DFT results

Te2Zr [P6_3/mmc, No. 194] / vdW-DF3-opt1 (remark: doubtful: it includes the strain energy of another functional's geometry) / relative total energy (R-3m phase taken as zero): 94.62 meV/atom
NNbOPd [P4/nmm, No. 129] / LDA / volume per atom: 10.4 Å^3/atom
WTiIr2O8 [Cmm2], +0.5% biaxial strain in the (100) plane / PBEsol / volume per atom: 10.9 Å^3/atom
Bi2In [P6/mmm, No. 191], uniaxial strain ε = +1.6% along [1-100] / PBEsol / average DOS within approximately ±0.2 eV of the Fermi level: 0.501 states/eV per atom / average v_F: 10.32 10⁵ m/s / applied uniaxial stress (σ > 0 for tension): -0.020 GPa
CoPd2Pt [Pmm2, No. 25] / HSEsol / calculated band gap E_g: 0.00 eV
monoclinic CeNbO4 / PBEsol / total magnetic moment per atom: 0.17 μ_B/atom
Al4As4HgS [R3m, No. 160], same cell size and shape as HgGa4As4S / HLE16 / calculated minimum vertical band gap: 1.704 eV
C4OSn5 [Immm, No. 71], +3% equibiaxial strain in (001) / r2SCAN / longest C bond length in the first coordination shell: 2.513 Å / strain perpendicular to the (001) plane: -1.479 %